First-principles data

At the r2SCAN level, InSe8Ti4 in F-43m, #216 shows an In 5s electron count per atom (filled states) of 1.0, a barycentre of the filled part of the In 5s band referenced to the valence band edge E_v of -6.93 eV, an In 5p electron count per atom (filled states) of 1.5, a Ti 3d electron count per atom (filled states) of 2.7, a barycentre of the filled part of the Ti 3d band referenced to the valence band edge E_v of -2.51 eV and a Se 4p electron count per atom (filled states) of 4.6.